- beta-Ga2O3 [C2/m], Li on Ga's site next to Ti on Ga's site, charge +1, spin 1, on the Ga site with 4 O at a mean 1.84 Å and the Ga site with 6 O at a mean 2.00 Å, about C1 symmetry, nucleus: Ga with 4 O at 1.82 to 1.89 Å, 4.73 Å from the atom with the most spin: DD-PBE0 on HSE06 geometries (remark: the isotropic part lacks core polarization) isotropic ⁶⁹Ga hyperfine coupling a -39.0 MHz, axial ⁶⁹Ga hyperfine coupling b (A∥ = a + 2b) 0.74 MHz
- wurtzite gallium nitride, complex of a B-for-Ga substitution and an As-for-N substitution, charge +1, spin 1/2, about Cs symmetry, nucleus: Ga with 3 N at 1.92 to 1.93 Å and 1 As at 2.31 Å, 2.31 Å from the atom with the most spin, mean of 2 alike: DFT-HSE06 (remark: the isotropic part lacks core polarization) isotropic ⁶⁹Ga hyperfine coupling a -34.8 MHz, axial ⁶⁹Ga hyperfine coupling b (A∥ = a + 2b) 4.71 MHz